Ag₂HgSiSe₂S₂ (#31) / r²SCAN / calculated band-gap energy: 0.5 eV
Zn₂SnS₄ (#82) / r2SCANh, of the electrons alone, at long wavelengths / Δn: 0.006 / refractive index (RI): 2.320
GaAl₄Sb₅ (#44) / phonons at Γ and the response to a field (r2SCAN+rVV10) / total (electronic + ionic) dielectric constant passed to AMSET: 12.2 / effective polar phonon frequency in energy units: 36 meV
Sc₄Ga₂O (#139) / r²SCAN (remark: without scattering by electrons; metallic, and in good metals electrons carry most of the heat; the lattice part leaves out scattering by electrons, so may be too high) / r2SCAN-BTE κl ∥ a at 300 K: 8.39 W/mK / κ_lat,b (300 K, BTE, r2SCAN): 8.39 W/mK / κL,c(300 K) from DFT (r2SCAN) + phonon BTE: 2.87 W/mK / directionally averaged lattice thermal conductivity κl at 300 K for a monoisotopic composition (Peierls–Boltzmann equation, r2SCAN): 6.60 W/mK / lattice thermal conductivity along the most conductive direction at 300 K (r2SCAN): 8.39 W/mK
Sc₂TaC₂ (#164) / r²SCAN / crystallographic density Dx: 6.79 g/cm3 / E_hull (compound itself excluded from the hull): -56 meV atom⁻¹ / crystal binding energy relative to isolated atoms: 6.99 eV atom⁻¹ / electronic density of states at the Fermi level N(EF): 0.29 per eV per atom
Zr3ZnO (Cmcm) / linear response in r2SCAN / electron-phonon coupling constant: 0.50
MnGe2Te4 (R-3m) / Meep, on r2SCAN / extinction ratio of the wire grid at 365 nm: 34.8 dB / 365 nm transmittance as a wire-grid polarizer: 64 %
LaPd2Ga3 (P6/mmm) / r²SCAN / crystallographic density Dx: 8.47 g/cm3 / E_hull (compound itself excluded from the hull): 19 meV atom⁻¹ / crystal binding energy relative to isolated atoms: 4.24 eV atom⁻¹ / electronic density of states at the Fermi level N(EF): 0.38 per eV per atom
Ca3Al (Pm-3m) / r²SCAN / maximum local magnetic moment: 0.27 Bohr magnetons / saturation magnetization: 0.08 T / abs((N_↑ − N_↓)/(N_↑ + N_↓)) at EF: 41 % / energy by which FM order is favored over the best competing order: 20 meV per magnetic atom
SrPd₂Zn₂ (#139), (102)-oriented surface / r²SCAN / work function: 3.3 eV
Zr₃PtC (#63), (010)-oriented surface / r²SCAN / E_surf: 2.1 J m⁻²
Fe₅Ge₂ (#12) / r²SCAN / ΔHf: 0.0 eV atom⁻¹
K₆PbSe₄ (#186) / r2SCAN+rVV10 / magnetic moment per atom: 0.0 μB per atom
L21 Rh₂MnPb / phonons alone in PBEsol, with the spins held in order, at 300 K / phonon-limited electron mean free path at 300 K: 13.2 nm / resistivity due to electron-phonon scattering at 300 K: 15.73 μΩ cm
BiNiTe (P213) / r2SCAN+rVV10 / crystallographic density Dx: 9.86 g/cm3 / E_hull (compound itself excluded from the hull): 10 meV atom⁻¹ / crystal binding energy relative to isolated atoms: 3.49 eV atom⁻¹ / electronic density of states at the Fermi level N(EF): 0.54 per eV per atom
mercurous tungstate (#15), temperature: 900, carriers: holes, doping: 19 / r2SCAN+U / second-best-axis μp at 900 K computed with AMSET: 1 cm² V⁻¹ s⁻¹ / relative contribution of polar optical phonons to hole scattering in the pure crystal at 900 K: 91 % / polar optical phonon scattering rate of holes in the pure crystal at 900 K: 773.9 per ps / hole mobility at p = 10¹⁹ cm⁻³ and 900 K (AMSET): 2 cm² V⁻¹ s⁻¹ / σ (p = 10¹⁹ cm⁻³, 900 K, AMSET): 3 S/cm / maximum p-type power factor along the best axis at 900 K from AMSET: 5.7 μW/(cm K²)
Ba₂MnZn₂Sb₂O₂ (#139) / r²SCAN (remark: the magnetic order is undecided) / magnetic moment per atom: 0.5 μB per atom
Ti₃VMo (#11) / r²SCAN / maximum local magnetic moment: 1.64 Bohr magnetons / saturation magnetization: 0.00 T / abs((N_↑ − N_↓)/(N_↑ + N_↓)) at EF: 0.00 % / energy by which FM order is favored over the best competing order: -57 meV per magnetic atom
rock-salt LaN (Fm-3m), (100) surface / r²SCAN / IP: 3.0 eV
Ti2Ga3 (P4/m) / r²SCAN / RMS Fermi velocity vF,rms: 3.87 10⁵ m/s / plasma frequency ωp along a: 3.88 eV / plasma energy along the b direction: 3.88 eV / plasma frequency along the c axis: 2.93 eV
Rb₃Ag₃P₂ (#166), (0001)-oriented surface / r2SCAN+rVV10 / IP: 2.3 eV
Li₃YS₃ (#148) / r²SCAN / shear modulus: 33 GPa / elastic modulus (E): 80 GPa
Y₄BiTe₇ (#115) / r2SCAN+rVV10 / shear modulus: 30 GPa / elastic modulus (E): 79 GPa
zinc manganite (#141) / r²SCAN (remark: without scattering by spins) / r2SCAN-BTE κl ∥ a at 300 K: 20.09 W/mK / κ_lat,b (300 K, BTE, r2SCAN): 20.09 W/mK / κL,c(300 K) from DFT (r2SCAN) + phonon BTE: 12.27 W/mK / directionally averaged lattice thermal conductivity κl at 300 K for a monoisotopic composition (Peierls–Boltzmann equation, r2SCAN): 17.67 W/mK / largest eigenvalue of κ_lat (r2SCAN, phonon BTE, T = 300 K): 20.09 W/mK